Calculated properties

## orthorhombic strontium hafnate (SrHfO3) (Pnma), (001) surface
r²SCAN results
E_surf: 1.43 J/m²

## cubic Sc-Rh-Al compound Sc2RhAl (331) surface (Fm-3m)
r²SCAN results
E_surf: 1.42 J/m²

## orthorhombic Mn-Pd-Zn compound Mn2Pd5Zn (201) surface (Pbam)
r²SCAN results
E_surf: 1.53 J/m²

## double perovskite BiLuO6Sr2 (11-1) surface
r2SCAN+rVV10 results
E_surf: 1.36 J/m²

## α-germanium monoselenide (100) surface (Pnma)
r2SCAN+D4 results
E_surf: 0.22 J/m²

## trigonal NOTi6 (11-22) surface (P-31c)
r²SCAN results
E_surf: 2.17 J/m²

## orthorhombic CdCu2Se2SnTe2 (001) surface (Fmm2)
r²SCAN results
E_surf: 0.27 J/m²

## monoclinic Cu2GeMgS3Se (221) surface (Cm)
r²SCAN results
E_surf: 0.57 J/m²

## hexagonal erbium manganese telluride Er6MnTe2 (10-10) surface (P-62m)
r²SCAN results
E_surf: 0.72 J/m²

## cubic palladium telluride Pd7Te (100) surface (Fm-3m)
r²SCAN results
E_surf: 1.33 J/m²

## Ca2V2O7 (P-1), (100) surface
r²SCAN results
E_surf: 0.49 J/m²

## tetragonal Cu2O2S2Sr2Zn (107) surface (I4/mmm)
r2SCAN+rVV10 results
E_surf: 1.00 J/m²

## Sr14Sn3As12 (R3), (12-32) surface
r2SCAN+rVV10 results
remark: may be polar
E_surf: 0.83 J/m²

## Sr2LaSbO6 (P21/c), (11-3) surface
r²SCAN results
E_surf: 1.07 J/m²

## rhombohedral Ge3LiSbTe5 (10-17) surface (R3m)
r2SCAN+rVV10 results
remark: perhaps lowered by a distortion
E_surf: 0.39 J/m²

## orthorhombic terbium aluminum sulfide Tb3AlS6 (021) surface (Cmc21)
r2SCAN+rVV10 results
E_surf: 0.82 J/m²

## PdTeI2 (P-1), (1-10) surface
r2SCAN+rVV10 results
remark: perhaps lowered by a distortion
E_surf: 0.31 J/m²

## CaPd3O4 (Pm-3n), (211) surface
r²SCAN results
E_surf: 1.47 J/m²

## 2H-SnS2 (P-3m1), (0001) surface
r2SCAN+rVV10 results
E_surf: 0.14 J/m²

## cubic Ta-V-Co compound TaVCo4 (211) surface (F-43m)
r²SCAN results
E_surf: 2.84 J/m²

## tetragonal copper magnesium oxide Cu2MgO4 (001) surface (I41/amd)
r2SCAN+U results
remark: may be polar
E_surf: 1.01 J/m²

## tetragonal lead scandium telluride PbSc2Te4 (103) surface (I41/amd)
r2SCAN+rVV10 results
remark: perhaps lowered by a distortion
E_surf: 0.51 J/m²

## monoclinic tin vanadium oxide SnV4O12 (11-1) surface (C2)
r2SCAN+rVV10 results
remark: may be polar
E_surf: 0.67 J/m²

## rhombohedral Cs-Bi compound Cs5Bi2 (0001) surface (R-3m)
r²SCAN results
E_surf: 0.14 J/m²

## tetragonal Fe-Ni compound Fe8Ni (101) surface (I4/mmm)
r²SCAN results
E_surf: 2.54 J/m²

## rhombohedral calcium tin selenide Ca3SnSe4 (01-15) surface (R-3m)
r²SCAN results
E_surf: 0.41 J/m²

## chalcopyrite LiInTe2 (I-42d), (100) surface
r²SCAN results
remark: perhaps lowered by a distortion
E_surf: 0.44 J/m²

## orthorhombic rubidium lutetium cadmium telluride RbLuCdTe3 (130) surface (Cmcm)
r2SCAN+rVV10 results
E_surf: 0.41 J/m²

## Gd2Sn2O7 (Fd-3m), (110) surface
r²SCAN results
E_surf: 2.04 J/m²

## monoclinic Al2S2Te (110) surface (Cc)
r²SCAN results
remark: may be polar
E_surf: 0.31 J/m²

## tetragonal rubidium manganese chloride Rb3Mn2Cl7 (110) surface (I4/mmm)
r2SCAN+U+rVV10 results
E_surf: 0.34 J/m²

## hexagonal strontium indium arsenide SrIn2As2 (0001) surface (P63/mmc)
r²SCAN results
E_surf: 0.86 J/m²